| crystal | symmetry | system | functional | result |
|---|---|---|---|---|
| ReSeS | - | sheet, on the lattice of TaSeS | DFT (PBE) | average nearest-neighbor distance 2.439 angstrom; geometric thickness (center to center of the outermost atoms) 3.223 angstrom; average distance from the Re site to its 6 nearest neighbors 2.465 angstrom |
| NbWMo2S8 | Imm2, no. 44 | +3% biaxial strain in the (010) plane, other dimensions held | PBE+D3(BJ) | average nearest-neighbor distance 2.430 angstrom; shortest bond length from Nb to its first coordination sphere 2.457 angstrom; longest center-to-vertex distance in the Nb coordination polyhedron 2.478 angstrom |
| Cu3GeSe4 | - | ultrathin sheet | DFT (PBE) | average nearest-neighbor distance 2.462 angstrom; geometric thickness (center to center of the outermost atoms) 1.933 angstrom; a 6.685 angstrom; average distance from the Cu site to its 4 nearest neighbors 2.426 angstrom |
| Si2N2O | Cmc21 | +2.4% uniaxial strain along [100], other dimensions held | DFT-LDA | average nearest-neighbor distance 1.673 angstrom; shortest bond length from Si to its first coordination sphere 1.638 angstrom; longest center-to-vertex distance in the Si coordination polyhedron 1.735 angstrom |
| SnMoSe4 | P3m1 | on the lattice of SnMoS4 | r2SCAN+rVV10 | average nearest-neighbor distance 2.581 angstrom; average distance from the Se site to its 3 nearest neighbors 2.582 angstrom |
| Sc5In2N7 | I4/mmm, no. 139 | +2% biaxial strain in the (110) plane, other dimensions held | DFT (PBE) | average nearest-neighbor distance 2.271 angstrom; shortest bond length from In to its first coordination sphere 2.283 angstrom; longest center-to-vertex distance in the In coordination polyhedron 2.432 angstrom |
| Sn2SiGe7C10 | C2, no. 5 | +1.5% shear strain between [100] and [001] | DFT (PBE) | average nearest-neighbor distance 1.999 angstrom; shortest bond length from Ge to its first coordination sphere 1.995 angstrom; longest center-to-vertex distance in the Ge coordination polyhedron 2.033 angstrom |
| dialuminum trisulfide | R-3, no. 148 | on the lattice of Cr2S3 | DFT-LDA | average nearest-neighbor distance 2.278 angstrom; average distance from the Al site to its 6 nearest neighbors 2.314 angstrom |
| PbSnSeTe | P4/mmm | -3% biaxial strain in the (001) plane, other dimensions held | DFT (PBEsol) | average nearest-neighbor distance 3.021 angstrom; shortest bond length from Sn to its first coordination sphere 3.021 angstrom; longest center-to-vertex distance in the Sn coordination polyhedron 3.099 angstrom |
| Tl4O3 | - | sheet, +2% biaxial strain in its plane | DFT (PBEsol) | average nearest-neighbor distance 2.345 angstrom; geometric thickness (center to center of the outermost atoms) 7.409 angstrom; shortest bond length from O to its first coordination sphere 2.206 angstrom; longest center-to-vertex distance in the O coordination polyhedron 2.817 angstrom |
| Zr4TiN5 | R-3m, no. 166 | +1% biaxial strain in the (0001) plane, other dimensions held | DFT (PBEsol) | average nearest-neighbor distance 2.250 angstrom; shortest bond length from Zr to its first coordination sphere 2.267 angstrom; longest center-to-vertex distance in the Zr coordination polyhedron 2.288 angstrom |
| CrTaNb2N4 | R-3m, no. 166 | on the lattice of TiTaNb2N4 | DFT (PBEsol) | average nearest-neighbor distance 2.151 angstrom; average distance from the Cr site to its 6 nearest neighbors 2.090 angstrom |
| Mg3Zn3S5Se | P3m1, no. 156 | on the lattice of Cd3Zn3S5Se | DFT (PBEsol) | average nearest-neighbor distance 2.399 angstrom; average distance from the Mg site to its 4 nearest neighbors 2.476 angstrom |
| gallium monoselenide | - | ultrathin sheet | DFT (PBE) | average nearest-neighbor distance 2.489 angstrom; geometric thickness (center to center of the outermost atoms) 4.836 angstrom; a 3.820 angstrom; average distance from the Se site to its 3 nearest neighbors 2.501 angstrom |
| In4PAsSb2 | Cm | +3% biaxial strain in the (001) plane, other dimensions held | DFT (PBEsol) | average nearest-neighbor distance 2.693 angstrom; shortest bond length from In to its first coordination sphere 2.600 angstrom; longest center-to-vertex distance in the In coordination polyhedron 2.900 angstrom |
| CoPd | R-3m | +2.25% uniaxial strain along [0001], other dimensions held | DFT (PBE) | average nearest-neighbor distance 2.680 angstrom; shortest bond length from Co to its first coordination sphere 2.680 angstrom; longest center-to-vertex distance in the Co coordination polyhedron 2.687 angstrom |
| bismuth arsenide | R3m, no. 160 | on the lattice of SbAs | DFT (r2SCAN) | average nearest-neighbor distance 2.781 angstrom; average distance from the Bi site to its 3 nearest neighbors 2.781 angstrom |
| Sc2InAl2N5 | R-3m, no. 166 | +4.5% biaxial strain in the (0001) plane, other dimensions held | DFT (PBEsol) | average nearest-neighbor distance 2.216 angstrom; shortest bond length from In to its first coordination sphere 2.349 angstrom; longest center-to-vertex distance in the In coordination polyhedron 2.349 angstrom |
| MnBi2Te4 | - | ultrathin sheet, +3% biaxial strain in its plane | DFT (PBEsol) | average nearest-neighbor distance 2.986 angstrom; geometric thickness (center to center of the outermost atoms) 10.42 angstrom; shortest bond length from Te to its first coordination sphere 2.917 angstrom; longest center-to-vertex distance in the Te coordination polyhedron 3.037 angstrom |
| LiBiTi2O6 | Pmm2 | +2.4% uniaxial strain along [100], other dimensions held | DFT (PBE) | average nearest-neighbor distance 1.923 angstrom; shortest bond length from Li to its first coordination sphere 2.001 angstrom; longest center-to-vertex distance in the Li coordination polyhedron 2.038 angstrom |
| double perovskite barium yttrium niobate | - | +1.5% biaxial strain in the (110) plane, other dimensions held | DFT (PBE) | average nearest-neighbor distance 2.243 angstrom; shortest bond length from Ba to its first coordination sphere 3.009 angstrom; longest center-to-vertex distance in the Ba coordination polyhedron 3.062 angstrom |
| CoAu | R-3m | on the lattice of AgAu | DFT (PBEsol) | average nearest-neighbor distance 2.866 angstrom; average distance from the Co site to its 12 nearest neighbors 2.873 angstrom |
| ScBN2 | P-6m2, no. 187 | on the lattice of AlBN2 | rev-vdW-DF2 | average nearest-neighbor distance 1.662 angstrom; average distance from the Sc site to its 3 nearest neighbors 1.662 angstrom |
| MgCdSe2 | R3m, no. 160 | +1% biaxial strain in the (10-10) plane, other dimensions held | DFT (PBE) | average nearest-neighbor distance 2.636 angstrom; shortest bond length from Se to its first coordination sphere 2.619 angstrom; longest center-to-vertex distance in the Se coordination polyhedron 2.698 angstrom |